Calculations on Zn on N's site in V2N (P-31m) (the lowest of the inequivalent sites, rich limits set by the pure elements or spontaneous vacancies, ignoring other compounds) with PBEsol on r2SCAN geometries (remark: not checked against measurements) yield a solution energy of Zn under V-rich conditions, relative to bulk Zn of 4.05 eV and a solution energy of Zn under N-rich conditions, relative to bulk Zn of 7.42 eV. Calculations on the aqueous cleavage of the Si-O bond of Si(C(CH3)3)(CH3)2-OSiH3 (a cluster model of a silylated oxide or low-k film) by acid hydrolysis with H3O⁺ (adduct-free direct pathway, 1 M etchant, 3 added explicit waters) with ωB97M-V/SMD//B3LYP-D4 (remark: this method missed its lab check; probably too high, as the hydronium must stay beside the bond) yield a gas-phase electronic contribution to the activation free energy at 25 °C of -1.9 kJ/mol, a continuum solvation contribution to the Gibbs energy of activation at 25 °C of 45.4 kJ/mol, a ΔZPVE term in ΔG‡ (25 °C) of 10.6 kJ/mol, a thermal enthalpy component of the free energy barrier at 25 °C of -0.9 kJ/mol and an entropic component of the activation free energy (−TΔS, 25 °C) of 55.8 kJ/mol. Calculations on an O atom (bonded to 2 In and 2 Ga; 3.83 Å from the defect) at an O vacancy holding two H (charge +2; as one H on metal and a hydroxyl; the missing O was bonded to 3 Ga; nearest metals Ga at 1.9 Å, Ga at 1.9 Å, Ga at 3.1 Å, Ga at 3.8 Å and Ga at 3.9 Å) in a-In-Ga-O (cation ratio In:Ga = 1:5) with LAK on r2SCAN geometries (remark: such values missed their lab check; a learned potential made the glass) yield a C_Q(¹⁷O) of 1.76 MHz. With harmonic transition-state theory on optB88-vdW//rev-vdW-DF2, we obtain for the elementary step MoP(PF₃)₄* → Mo(PF₃)₄* + P* on β-Mo₂N(001) (Mo/N termination) (remark: the same calculation in rev-vdW-DF2 missed its lab check on barriers; a pose with a barely broken bond is lower; only an estimate, as no saddle converged) a log₁₀ of the forward rate constant kf (s⁻¹) at 200 °C of 11.8, a log₁₀ of the forward rate constant kf (s⁻¹) at 300 °C of 11.9 and a log₁₀ of the forward rate constant kf (s⁻¹) at 400 °C of 12.0. With DFT (r2SCAN), we obtain for a Mo dopant on a Si site in tetragonal ZrSiO₄ (I4₁/amd) (remark: the spin is unsure) a number of unpaired spins in charge state +2 of 0.0, a number of unpaired spins in charge state +1 of 1, a number of unpaired spins in charge state 0 of 2, a number of unpaired spins in charge state -1 of 3, a number of unpaired spins in charge state -3 of 1 and a number of unpaired spins in charge state -4 of 0.0. With HSE06+rVV10 on r2SCAN+rVV10 geometries, we obtain for one Re atom on suspended single-layer 1H-MoSe₂ with one O substituting for Se on the upper side (remark: not checked against measurements; a trap on the path costs more to leave; leaving the opening costs more) an out-of-plane diffusion barrier across the sheet from the top side, from the landing site of 0.26 eV and an out-of-plane diffusion barrier across the sheet from the bottom side, from the landing site of 1.91 eV. Calculations on an O atom (bonded to 2 Ga and 1 Zn; 3.70 Å from the defect) at interstitial H (charge +1; as a hydroxyl; nearest metals Ga at 2.4 Å, Zn at 2.5 Å, Zn at 2.5 Å, Ga at 2.6 Å and Ga at 2.8 Å) in a-Ga-Zn-O (cation ratio Ga:Zn = 5:1) with DFT (r2SCAN) (remark: such values missed their lab check; a learned potential made the glass) yield a C_Q(¹⁷O) of 5.17 MHz and a quadrupole asymmetry parameter η of 0.54. With transition-state theory on r2SCAN+rVV10, we obtain for the reaction Sn-O + H2O → Sn-OH + H-O of one molecule with one Sn-O bond in ZnSnO₃ with an amorphous structure (one site chosen for a low-lying TS, bond length 2.15 Å, attacked Sn neighbors: 6 O, leaving O neighbors: 2 Sn + 1 Zn, angles to the bond: 102°, 103°) (remark: not checked against measurements; a learned potential made the glass; other bonds change too; the attacked bond doesn't fully break; no tunnelling or back reaction) a log10 of the pre-exponential factor in s⁻¹ at 25 °C, including the zero-point contribution of 14.2, a log10 of the pre-exponential factor in s⁻¹ at 400 °C, including the zero-point contribution of 13.7 and a log10 of the pre-exponential factor in s⁻¹ at 900 °C, including the zero-point contribution of 13.6. With rev-vdW-DF2, we obtain for the band of the C-H stretch of CH bonded to two C (5 modes per cell) at the reacting site after the step O-H* + SiPh(OMe)3 → O-SiPh(OMe)2* + MeOH on hydroxylated α-Al2O3(0001), with 15.3 bridging OH per nm² (1.4 nm² cell) (remark: the product may have lower forms) a bond length averaged over the stretching bonds of 1.095 Å. Calculations on an interstitial Ti atom in zinc-blende GaAs (F4̄3m) (charge +1, spin 3/2, about Td symmetry, nucleus: As with 4 Ga at 2.46 to 2.53 Å and 1 Ti at 2.85 Å, 2.85 Å from the atom with the most spin, mean of 6 alike) with hybrid DFT (HSE06) (remark: the isotropic part lacks core polarization; in a test radical the isotropic part was over 25% off the all-electron value) yield a smallest-magnitude principal value of the ⁷⁵As hyperfine tensor of -10.4 MHz, a principal HFCC A(⁷⁵As), intermediate in magnitude of -13.4 MHz and a ⁷⁵As hyperfine principal component Azz (largest in magnitude) of 13.9 MHz. Calculations on the O self-interstitial in monoclinic Ga₂O₃ (M_tot = 0 μ_B at q = 0, M_tot = 1 μ_B at q = -1, metastable state at q = 0) with HISS + one-dimensional multiphonon theory with HSE06 coupling (remark: a lower electronic state was found; one charge is never the lowest (negative U); one vibration describes it poorly; the host also self-traps holes; other routes probably dominate; such values missed their lab check badly, and real capture can be far faster) yield a σp (direct multiphonon, 300 K, q = -1) of 2.9e-17 cm². With transition-state theory with Eckart tunneling on PW6B95-D3(BJ)//ωB97X-D3(BJ), we obtain for the gas-phase proton-transfer ligand exchange between AlH(CH₃)₂ and CH₃C(O)OH forming AlH(CH₃C(O)O)(CH₃) + CH₄ (remark: the same calculation in ωB97M-V missed its lab check on rates; in ωB97M-V at 300 °C it's limited by collisions, so only an upper bound; overstated, as the saddle lies below the reactants) a log₁₀ of the rate coefficient in cm³ molecule⁻¹ s⁻¹ at 100 °C in the high-pressure limit of -9.4, a log₁₀ of the rate coefficient in cm³ molecule⁻¹ s⁻¹ at 200 °C in the high-pressure limit of -9.3, a log₁₀ of the rate coefficient in cm³ molecule⁻¹ s⁻¹ at 300 °C in the high-pressure limit of -9.3 and a log₁₀ of the rate coefficient in cm³ molecule⁻¹ s⁻¹ at 400 °C in the high-pressure limit of -9.5. With DD-PBE0 on HSE06 geometries, we obtain for Hg on Mg's site in MgO (Fm-3m) (charge +1, spin 1/2, about D4h symmetry, nucleus: O with 5 Mg at 1.99 to 2.12 Å and 1 Hg at 2.29 Å, 2.29 Å from the atom with the most spin, mean of 2 alike) an a_iso(¹⁷O) of 13.6 MHz, a ¹⁷O anisotropic HFCC A_aniso (A∥ = A_iso + 2A_aniso) of 2.40 MHz, an oxygen-17 quadrupole coupling constant (QCC) of -1.00 MHz and a Voronoi spin population of the atom of -0.020 electrons. With r2SCAN+rVV10, we obtain for a bilayer of PtSSe (Se-Pt-S from the bottom) on H-MoTe2 with its upper layer shifted 5/12 of the cell's long diagonal from AbA AcB stacking (stacking written bottom to top (capitals = anions), both layers on one strained lattice, AbA BaC at 1/3) (remark: not checked against measurements) a total energy referenced to the AbA BaC-stacked structure of 11.85 meV per unit cell, an interlayer distance between facing atomic planes of 3.425 Å and an electrostatic potential jump from the vacuum below to the vacuum above of -834.7 mV. With DFT (r2SCAN), we obtain for a C dopant on an O site neighboring a Hf dopant on a Si site in alpha-quartz SiO₂ (P3₂21) (ground-state configuration in each charge state) (remark: depends on the cell's size; the supercell may bias an open shell's anisotropy; not checked against measurements) a gradient of formation energy against tensile biaxial strain, (001) plane, charge +1, p-type limit (EF at VBM) of -119 meV/%, a minimum ∂E_form/∂ε over orientations, uniaxial tension along [100] with lateral relaxation, charge state +1, Fermi level at Ev of -156 meV/% and a max. dE_f/dε over orientations (uniaxial stress ∥ [100], tensile ε > 0, q = +1, EF = E_VBM) of 46 meV/%. Calculations on Hf at the coincidence interface of Cu(111) with Ti-terminated TiN(111) (substituting on the most compressed Cu site, one solute atom per 0.66 nm², matched at 4:3 surface cells, rotated by 30°, TiN strained by -2.4% and -2.4%) with DFT (r2SCAN) (remark: not checked against measurements; an idealized interface, with no sites tried inside the TiN) yield a segregation energy from substitutional solution in bulk copper (negative when the solute is bound) of -0.05 eV. With HSE06 on r2SCAN+rVV10 geometries, we obtain for antipolar orthorhombic (Pbca) Hf0.25Zr0.75O2 with Gd on 6.25% of the cation sites and compensating vacancies on 1.56% of the O sites (stress-free, one quasi-random Zr23Hf7Gd2O63 cell) (remark: not checked against measurements; 4f levels left out) a highest occupied level relative to that of the polar Pca2_1 phase, aligned at the anions of -0.10 eV and an E_CBM − E_CBM(polar Pca21 phase), aligned at the anions of 0.05 eV. With HISS, we obtain for a Mg dopant on a Si site neighboring a Mg dopant on a Si site in 4H-SiC (hexagonal and quasi-cubic Si sites, net spin 5 μB at charge +1 and 4 μB at charge 0, metastable configuration at charge 0) (remark: the spin is unsure; such values missed their lab check) a vertical optical emission energy, conduction band to defect, charge +1 before capture of 2.80 eV, a vertical photoionisation energy for electron release from charge state 0 of 3.58 eV, a photon energy of vertical emission on hole capture at charge 0, if radiative of 0.10 eV and a vertical photoionization energy for hole emission from charge state +1 of 0.88 eV. Calculations on a Be dopant on a B site neighboring a Be dopant on a B site in h-BN (at the measured lattice, charge -1, spin 1/2, about C2 symmetry, nucleus: B with 3 N at 1.41 to 1.47 Å, 3.86 Å from the atom with the most spin, mean of 2 alike) with PBEsol on HSE06 geometries yield an a_iso(¹¹B) of 3.02 MHz, an A_dip(¹¹B) (A∥ = A_iso + 2A_dip) of 1.39 MHz, a CQ(¹¹B) of 3.41 MHz and a Voronoi spin population of the atom of 0.005 electrons. Calculations on wz-Al₀.₇₅Sc₀.₂₅N:Mg,Si with 2.08% Mg and 2.08% Si as percentages of all cation sites (zero stress, one Al₃₄Sc₁₂SiMgN₄₈ SQS supercell, best unconstrained minimum-energy path found for switching 48 f.u.) with DFT (PBEsol) (remark: not checked against measurements) yield a barrier height for polarization switching of 71.5 meV per formula unit. With PBE0-D3(BJ)/SMD//B3LYP-D4, we obtain for the Ge(GeH₃)₃-GeH₃/H2O etch reaction (germanium cluster model, Ge-Ge bond breaking, NH₃-assisted, aqueous) (adduct-free direct pathway, 1 M etchant, 3 added explicit waters) (remark: this method missed its lab check) a Gibbs energy change ΔG for forming the prereaction complex from the separated reactants at 25 °C of 22.8 kJ/mol, a G(TS1) − G(separated reactants), Ge-O forms, Ge-Ge breaks, 2 H transfers, 25 °C of 132.0 kJ/mol, a Gibbs free energy of the intermediate (bond cleaved, new group on the central atom) relative to the separated reactants at 25 °C of 126.7 kJ/mol, a ΔG of TS2 vs. separated reactants (H transfer, 25 °C) of 140.7 kJ/mol and a ΔG(separated reactants → product complex) at 25 °C of 65.0 kJ/mol. Calculations on AlH₃Cl on the Al/Ru-terminated (110) surface of RuAl with rev-vdW-DF2 yield a Bader net charge Q_ads of -0.12 e, an adsorption-induced work function shift Δφ for a surface area of 1.01 nm² per adsorbate of 0.30 eV and a highest adsorbate normal-mode frequency (harmonic approximation) of 1723 cm^-1. Calculations on a complex of added chlorine and a trivalent carbon center (back-bonded to three Si) near the interface in Al₂O₃-covered 4H-SiC(0001) (in the 4H-SiC, 1.0 Å away from interface 2 with Al₂O₃, C face (0001̄)) with hybrid DFT (HSE06) (remark: one site in one model; the site was built around H, so may be tight; a lower structure may be missing; includes a wider rearrangement of the stack; involves a charge that breaks a bond of the interface's own; not checked against measurements) yield an energy cost of removing the bound Cl as a free atom with EF at mid-gap of 4H-SiC of 3.37 eV. With B3LYP-D4/C-PCM, we obtain for the breaking of the Si-O bond of Si(OH)₃-OH with H₃PO₄ as the aqueous etchant (4 additional explicit water molecules, 1 M etchant, associative mechanism) (remark: this method missed its lab check) a ΔG at 25 °C from the lower to the upper of the two points defining the ωB97M-V barrier of 58.3 kJ/mol.